First-principles data

Q: What does r²SCAN give for the disordered fcc Ir0.667Ru0.333 alloy?
A: The average net atomic charge of Ir from Bader analysis is -0.13 e and the average net atomic charge of Ru from Bader analysis is 0.27 e.

Q: What does r²SCAN give for IrO2 (iridium oxide) (P42/mnm, #136)?
A: The ⟨q_Bader⟩ (Ir) is 1.75 e and the ⟨q_Bader⟩ (O) is -0.87 e.

Q: What does r²SCAN give for IrSi (Pnma)?
A: The ⟨q_Bader⟩ (Ir) is -1.24 e and the ⟨q_Bader⟩ (Si) is 1.24 e.